## KTcH2Br8 (P-1)
r2SCAN+rVV10 results
m_e* along a: 1.1 m₀

## C13H11N3O3S (C2, monoclinic)
r2SCAN+rVV10 shifted to the HSE06 gap results
refractive index in the long-wavelength limit: 1.94
ε_inf: 3.76
refractive index at 589 nm: 2.17
long-wavelength birefringence: 0.399
optical birefringence at 589 nm: 0.669
direct-transition absorption onset at α = 1 × 10⁴ cm⁻¹: 2.49 eV